We ran r2SCAN+U on monoclinic CsCuO in P21/c, no. 14 and found that its shear modulus is 8 GPa and its Young's modulus is 23 GPa.
When hexagonal Al3B8 in P6/mmm, no. 191 is calculated with DFT-r2SCAN, the shear modulus is 122 GPa and the Young's modulus is 299 GPa.
When tetragonal CaIrSi in P4/nmm, no. 129 is calculated with DFT-r2SCAN, the shear modulus is 58 GPa and the Young's modulus is 140 GPa.
When orthorhombic LiGaB2O5 in Ima2, no. 46 is calculated with DFT-r2SCAN, the shear modulus is 66 GPa and the Young's modulus is 169 GPa.
We ran DFT-r2SCAN on hexagonal YWB4 in P6/mmm, no. 191 and found that its shear modulus is 209 GPa and its Young's modulus is 487 GPa.
We ran DFT-r2SCAN on hexagonal ThNiPb in P63mc, no. 186 and found that its shear modulus is 49 GPa and its Young's modulus is 126 GPa.
When tetragonal Cu3NiPd2O6 in I4122, no. 98 is calculated with DFT-r2SCAN, the shear modulus is 42 GPa and the Young's modulus is 118 GPa.
When monoclinic ordered Cd0.5Zn0.5Sb0.5As0.5 in P21/c, no. 14 is calculated with DFT-r2SCAN, the shear modulus is 30 GPa and the Young's modulus is 76 GPa.
When hexagonal TbCoGeH2 in P63/mmc, no. 194 is calculated with DFT-PBEsol, the shear modulus is 58 GPa and the Young's modulus is 149 GPa.
We ran DFT-r2SCAN on Cu2TiVMo2O12 in P1 and found that its shear modulus is 72 GPa and its Young's modulus is 185 GPa.
When cubic Ti3Cu2O in P4132, no. 213 is calculated with DFT-r2SCAN, the shear modulus is 91 GPa and the Young's modulus is 229 GPa.
We ran DFT-r2SCAN on orthorhombic perovskite CaZrO3 and found that its shear modulus is 94 GPa and its Young's modulus is 236 GPa. As measured, it has a Young's modulus of 180 GPa (ceramic).
We ran DFT-r2SCAN on LiC6 in R-3m and found that its shear modulus is 125 GPa and its Young's modulus is 298 GPa.
We ran DFT-r2SCAN on hexagonal ScCoGe in P-62m, no. 189 and found that its shear modulus is 75 GPa and its Young's modulus is 185 GPa.
We ran r2SCAN+U on orthorhombic La2Cu2O5 in Pnma, no. 62 and found that its shear modulus is 49 GPa and its Young's modulus is 132 GPa.
We ran DFT-r2SCAN on LiSiC in P-3m1 and found that its shear modulus is 50 GPa and its Young's modulus is 119 GPa.
When Ga2TeSe in P63mc is calculated with r2SCAN+D4, the shear modulus is 17 GPa and the Young's modulus is 42 GPa.
When trigonal Rb2HfTe2F in P-3m1, no. 164 is calculated with r2SCAN+rVV10, the shear modulus is 20 GPa and the Young's modulus is 51 GPa.
We ran r2SCAN+rVV10 on tetragonal AgGaGeSe4 in I-4, no. 82 and found that its shear modulus is 20 GPa and its Young's modulus is 50 GPa.
We ran r2SCAN+U on rhombohedral TaV3O6 in R3, no. 146 and found that its shear modulus is 91 GPa and its Young's modulus is 236 GPa.
When monoclinic K14TlY10Sc5S30 in C2, no. 5 is calculated with DFT-r2SCAN, the shear modulus is 32 GPa and the Young's modulus is 78 GPa.
We ran DFT-r2SCAN on cubic Mg6CBi2 in Fm-3m, no. 225 and found that its shear modulus is 32 GPa and its Young's modulus is 79 GPa.
When Al2O3 in R-3 is calculated with DFT-r2SCAN, the shear modulus is 129 GPa and the Young's modulus is 329 GPa. Experimentally, Al2O3 (R-3c) has a shear modulus of 162 GPa (isotropic average). Experimentally, Al2O3 (phase not stated) has a Young's modulus of 380 GPa (whisker).
When hexagonal ZrTiInC in P63mc, no. 186 is calculated with DFT-PBEsol, the shear modulus is 94 GPa and the Young's modulus is 228 GPa.